Computed values

HSE06-D3//r2SCAN+rVV10 predicts that octafluorocyclobutane adsorbed on bare wurtzite ZnO(10-10) (undissociated, 0.75 molecules/nm²) (remark: not checked against measurements) has an E_ads (negative for stable adsorption) of -0.44 eV.
rev-vdW-DF2//r2SCAN+rVV10 predicts that the etch step (*Si)(*SiF)2SiF + F2(g) → (*Si)(*SiF)SiF2 + *SiF2 (F2 breaking the Si-Si chain bond) on Si(110) with a monolayer of F (one on each outermost Si atom) (lateral cell size: 1.25 nm²) (remark: not checked against measurements; the molecule's second half may instead land elsewhere or escape) has an energy of reaction (infinitely separated reactants to product) of -6.48 eV.
RPBE//r2SCAN+rVV10 predicts that the etch step (*Ge)2(*GeF)GeF + Cl2(g) → (*Ge)2GeClF + *GeClF (Cl2 breaking the Ge-Ge dimer bond) on Ge(100)-(2×1), with one F on each dimer atom (1.28 nm² cell) (remark: not checked against measurements) has an energy of adsorption before reaction (negative = favourable) of 0.14 eV and an energy of reaction (infinitely separated reactants to product) of -2.35 eV.
B2GP-PLYP-D3(BJ)//ωB97X-D3(BJ) gives the gas-phase dissociative ionization e⁻ + BMe2(NiPr2) → BMe(NiPr2)⁺ + CH3 + 2 e⁻ (remark: not checked against measurements) a minimum energy thermochemically required for the reaction at 0 K of 9.27 eV.